Calculated properties

At the PBEsol level, PdAgO₂ (#12) shows a theoretical Eg (direct) of 0.403 eV.
According to r²SCAN, Ti2Zn2C (R-3m) has a theoretical density of 5.666 g/cm3, an average nearest-neighbor distance of 2.335 angstrom, a lattice parameter a of 3.018 angstrom, a lattice constant c of 26.59 angstrom and a ⟨dNN⟩ (Zn site, 13-fold coordination) of 2.934 angstrom.
According to r²SCAN+D3(BJ), GaAl₄P₂N₃ (#5) (remark: doubtful: it includes the strain energy of another functional's geometry) has a mixing energy relative to GaAl₄P₅ and GaAl₄N₅ in the I4̄ structure of 182.8 meV atom⁻¹.
At the HSEsol level, ordered Cs₀.₅Rb₁.₅Se (#115) shows a volume per atom of 43 Å^3/atom.
According to optB88-vdW, ZrAuIn₂ (#123) has a volume per atom of 21 Å^3/atom.
At the MACE-MPA-0 (machine-learned potential) level, YAgSSe (#166) shows a single-crystal elastic constant C44 of 22.95 GPa, a Poisson's ratio (Voigt–Reuss–Hill average) of 0.368, a vL (polycrystal) of 3.824 km s⁻¹, a polycrystalline shear wave velocity of 1.748 km s⁻¹ and a θD from the mean sound velocity of 204.2 K.
At the r²SCAN level, Ca₂YS₃ (#164) shows a lattice parameter a of 3.961 angstrom, a lattice constant c of 9.812 angstrom, a theoretical density of 3.303 g/cm3, an average nearest-neighbor distance of 2.801 angstrom, a min. S–1NN distance of 2.787 angstrom and a longest center-to-vertex distance in the S coordination polyhedron of 2.834 angstrom.
At the BEEF-vdW level, VCrRu₂ (#123) shows a total magnetic moment per atom of 0.7 Bohr magnetons per atom.
According to r²SCAN+rVV10, Sc2N (P63mc) (remark: doubtful: it includes the strain energy of another functional's geometry) has an E_f of -1.5 eV atom⁻¹.
According to HSE06, In₂Ga₄PAs₅ (#25) ([001] axis strained uniaxially by -3.6%) has a theoretical Eg (direct) of 1.020 eV, an energy difference ΔE with respect to the unstrained lattice of 7.373 meV atom⁻¹ and an applied uniaxial stress (σ > 0 for tension) of -2.597 GPa.
According to TM, RuNiRh (#107) has a N(E) within ~0.2 eV of EF of 1.315 states/eV per atom and a ⟨vF⟩ of 3.522 10⁵ m/s.
At the EAM (force field) level, AgCu₂Al (#187) shows a volume per atom of 15 Å^3/atom.